crystal; symmetry; method; result
Be2 Cl8 Cs1 V1; R-3; HSE; size of the largest magnetic moment inside any vanadium atomic sphere 1.76 μB
Cu3O2F2; P21/c; HSE; size of the largest magnetic moment inside any copper atomic sphere 0.75 μB
Ni1 O8 Pb1 S2; C2/m; HSE; size of the largest magnetic moment inside any nickel atomic sphere 1.75 μB
Cl8 Fe1 Hg2 K1; P-1; HSE; "size of the largest magnetic moment inside any iron atomic sphere 4.09 μB; size of the largest magnetic moment inside any chlorine atomic sphere 0.12 μB"